Calculated properties

RbGeBrI2 in Cm, +1.2% uniaxial strain along [001]
functional: GGA-PBEsol
remark: doubtful
smallest first-neighbour distance of rubidium: 3.742 Å

Rb$_{6}$ClBr$_{5}$ in C2/m
functional: r²SCAN
smallest first-neighbour distance of rubidium: 3.496 Å
maximum distance from Rb to its first-shell neighbors: 4.158 Å

RbNaH2O2 in Pm
functional: GGA-PBEsol
smallest first-neighbour distance of rubidium: 2.819 Å
maximum distance from Rb to its first-shell neighbors: 3.418 Å